Q: What does HSE06 give for a neutral Pd vacancy (site 5 of 5) in TiPd14Sn [P4/mmm] (32-atom cell)?
A: The near-Fermi-level density of states (DOS, window half-width ≈ 0.4 eV) is 0.579 states/eV per atom.

Task: estimate the BEEF-vdW result for Sr2Ag4SbAs3 [#21].
Answer: near-Fermi-level density of states (DOS, window half-width ≈ 0.4 eV) 0.254 states/eV per atom

Task: estimate the MS-B86bl result for CaAg4P2 [#136].
Answer: near-Fermi-level density of states (DOS, window half-width ≈ 0.4 eV) 0.152 states/eV per atom

Q: What does PBEsol give for a neutral interstitial oxygen atom (O_i) in La2Pd3AuAs4 [#115] (cell size N_atoms = 30)?
A: The near-Fermi-level density of states (DOS, window half-width ≈ 0.4 eV) is 0.343 states/eV per atom.